Q: What does r2SCAN+rVV10, Reuss's bound at 300 K give for SnPbSe₂ (space group R3̄m)?
A: The bulk modulus (Reuss bound) at 300 K calculated with r²SCAN is 49.8 GPa.

Task: estimate the r2SCAN, Reuss's bound at 300 K result for Co₂ScB₂ (space group I4/mmm).
Answer: bulk modulus (Reuss bound) at 300 K calculated with r²SCAN 162.6 GPa

Q: What does r2SCAN, Reuss's bound at 300 K give for Nb₂TiC₂ (space group C2/c)?
A: The bulk modulus (Reuss bound) at 300 K calculated with r²SCAN is 204.5 GPa.

Task: estimate the r2SCAN, Reuss's bound at 300 K result for SnMnZnO₄ (space group P4₁22).
Answer: bulk modulus (Reuss bound) at 300 K calculated with r²SCAN 149.8 GPa

Task: estimate the r2SCAN, Reuss's bound at 300 K result for β-lutetium pyrosilicate.
Answer: bulk modulus (Reuss bound) at 300 K calculated with r²SCAN 154.7 GPa

Q: What does r2SCAN, Reuss's bound at 300 K give for Al₅Co₆Mn (space group Cmmm)?
A: The bulk modulus (Reuss bound) at 300 K calculated with r²SCAN is 169.2 GPa.

Task: estimate the r2SCAN, Reuss's bound at 300 K result for L12 yttrium trialuminide.
Answer: bulk modulus (Reuss bound) at 300 K calculated with r²SCAN 77.5 GPa

Q: What does r2SCAN, Reuss's bound at 300 K give for Sc₃BiTe₂ (space group Immm)?
A: The bulk modulus (Reuss bound) at 300 K calculated with r²SCAN is 61.2 GPa.